First-principles data

Li on Hg's site in HgCd7Te8 in F-43m was studied in DD-RSH-CAM, where its acceptor ionization energy (0/-) equals 0.06 eV and its acceptor level (0/-) below E$_c$ equals 1.59 eV.
Within DD-RSH-CAM, Br on Se's site in Nb2Pd3Se8 in Pbam (site 4h at 0.07 0.38 0.5) (remark: further charges may be stable) is found to have a donor level (+/0) above E$_v$ of 0.84 eV and a donor ionization energy (+/0) of 0.16 eV.
Within DD-RSH-CAM, the Te vacancy (VTe) in AgBiSnTe$_3$ in P2$_1$/m, #11 (atomic position 2e: 0.73, 0.25, 0.98) (remark: further charges may be stable; By its imaginary polar vibration the perfect crystal would distort at 0 K, and these numbers are for the undistorted form) is found to have a transition level (2+/0) above E$_v$ of 0.55 eV and a transition level (2+/0) below E$_c$ of 0.21 eV.
Within r2SCAN with HSE06 band edges, the F vacancy (VF) in CsSbF$_6$ in R$\bar{3}$, #148 is found to have a donor level (+/0) above E$_v$ of 4.36 eV, a donor ionization energy (+/0) of 3.50 eV, an acceptor ionization energy (0/-) of 5.83 eV and an acceptor level (0/-) below E$_c$ of 2.02 eV.
Antisite Cl on the S sublattice (ClS) in AgBiSCl$_2$ in Cmcm, #63 was studied in HSE06 hybrid DFT, where its transition level (+/-) above E$_v$ equals 1.74 eV and its transition level (+/-) below E$_c$ equals 0.22 eV.
A defect pair of substitutional B on the Mg site and substitutional N on the O site (BMg–NO) in MgO in Fm$\bar{3}$m, #225 was studied in HSE06 hybrid DFT, where its transition level (0/2-) above E$_v$ equals 6.23 eV and its transition level (0/2-) below E$_c$ equals 0.31 eV.
Within r2SCAN with HSE06 band edges, substitutional S on the F site (SF) in Na$_4$AgF$_5$ in Immm, #71 (Wyck. 2d, x/a = 0.5, y/b = 0, z/c = 0.5) (remark: further charges may be stable) is found to have an acceptor ionization energy (0/-) of 1.96 eV and an acceptor level (0/-) below E$_c$ of 1.72 eV.
Within r2SCAN+rVV10 with HSE06 band edges, substitutional Mg on the Y site (MgY) in YSc$_2$In$_3$Se$_6$ in C2/m, #12 is found to have an acceptor ionization energy (0/-) of 0.00 eV and an acceptor level (0/-) below E$_c$ of 0.73 eV.
Antisite S on the Zn sublattice (SZn) in ordered ZnSe$_{0.75}$S$_{0.25}$ in P$\bar{4}$3m, #215 was studied in DD-RSH-CAM, where its double acceptor level (-/2-) above E$_v$ equals 2.13 eV and its double acceptor level (-/2-) below E$_c$ equals 1.08 eV.
Antisite Ca on the Ge sublattice (CaGe) in Ca$_5$Ge$_3$O$_{11}$ in P$\bar{1}$, #2 (Wyckoff site 2i, x = 0.45, y = 0.43, z = 0.27) was studied in DD-RSH-CAM, where its triple donor level (3+/2+) above E$_v$ equals 1.73 eV, its triple donor level (3+/2+) below E$_c$ equals 5.42 eV, its transition level (2+/0) above E$_v$ equals 3.06 eV, its transition level (2+/0) below E$_c$ equals 4.09 eV, its acceptor ionization energy (0/-) equals 3.30 eV and its acceptor level (0/-) below E$_c$ equals 3.85 eV.
A defect pair of substitutional Hf on the Si site and the O vacancy (HfSi–VO) in alpha-quartz SiO$_2$ in P3$_2$21, #154 was studied in PBE0 (remark: at or just beyond a band edge in HSE06), where its double acceptor level (-/2-) above E$_v$ equals 8.31 eV and its double acceptor level (-/2-) below E$_c$ equals 0.23 eV.
Within r2SCAN meta-GGA, a defect pair of the O vacancy and a H interstitial defect (V$_{O}$–H$_{i}$) in alpha-Al$_2$O$_3$ in R$\bar{3}$c, #167 (remark: the atom fills the vacancy) is found to have a transition level (3+/+) above E$_v$ of 1.08 eV and a transition level (+/-) above E$_v$ of 6.21 eV.